Task: estimate the MS1 result for Ag4In4Se3S5 in P1 (remark: doubtful: it includes the strain energy of another functional's geometry).
Answer: energy relative to the composition-weighted average of AgInS2 and AgInSe2 in their Pna21 forms 4.100 meV per atom

Q: What does HSE12s give for Ag4In4Se5S3 in P1, triclinic (remark: doubtful: it includes the strain energy of another functional's geometry)?
A: The energy relative to the composition-weighted average of AgInS2 and AgInSe2 in their Pna21 forms is 2.546 meV per atom.